MACE-MPA-0 (machine-learned potential) gives Ti₂Nb₂CrN₅ (R3̄m, no. 166) (R-3m order with 43% unlike pairs) an elastic-constant Debye temperature TD of 657.9 K.
SOGGA predicts that L12 VPt₃ has an elastic-constant Debye temperature TD of 364.6 K.
PET-OMat-S (machine-learned potential) predicts that B3AlAs4 (Amm2) has an elastic-constant Debye temperature TD of 519.7 K.
DFT-PBEsol predicts that LaWO₄ (Cmmm, no. 65) has an elastic-constant Debye temperature TD of 356.2 K.
PET-OMAD-S (machine-learned potential) gives Ga₄BSbAs₄ (Imm2, no. 44) an elastic-constant Debye temperature TD of 325.3 K.
DFT-r2SCAN predicts that Y₂S₂Te (P3̄m1, no. 164) has an elastic-constant Debye temperature TD of 263.7 K.
DFT-PBEsol gives Ta₂Re (I4/mmm, no. 139) (on the lattice of Ta2Cr) an elastic-constant Debye temperature TD of 376.6 K.
PET-MAD-S 1.6 (machine-learned potential) gives Ga₅N₂PAs₂ (Imm2, no. 44) an elastic-constant Debye temperature TD of 418.3 K.